Computed values

At the SevenNet-0 (machine-learned potential) level, KLiTaNbO6 in R3 (remark: doubtful: the cell and its end members may not have kept one structure) shows an energy of mixing from KLiTa2O6 and KLiNb2O6 in the R3 structure of 1.096 meV/atom.